DFT results

Crystal & Functional & Remark & ΔE of reaction with adsorbates at infinite separation [eV] \\
\hline
the reaction Al(CH2CHCH2)(CH3)* → Al(CH3)* + CH2CHCH2* on Al/Rh-terminated RhAl(110) & r2SCAN+rVV10//rev-vdW-DF2 & this method puts whole depositions too far uphill & -0.49 \\